We ran r²SCAN on an O atom (bonded to 3 Ga; 3.05 Å from the defect) at interstitial H (charge -1; as H on metal; nearest metals Ga at 1.6 Å, Ga at 2.5 Å, Ga at 3.0 Å, Ga at 3.2 Å and Ga at 3.3 Å) in amorphous-phase Ga<sub>2</sub>O<sub>3</sub> (remark: such values missed their lab check; a learned potential made the glass; usually not the lowest form at this charge; includes a lasting rearrangement of the glass) and found that its C_Q(¹⁷O) is 5.18 MHz and its electric field gradient asymmetry parameter is 0.62.